First-principles data

| crystal | space group | system | functional | E_strain [meV atom⁻¹] | mean in-plane stress (negative in compression) [GPa] |
|---|---|---|---|---|---|
| tetragonal Mo2B | I4/mcm | +1.5% biaxial strain in the (100) plane | MACE-MPA-0 (machine-learned potential) | 7.981 | 6.908 |